Simulation summary

According to r²SCAN, Ti₃Mo₅ in Cmmm has an electrical resistivity at 300 K of 26.4 micro-ohm cm.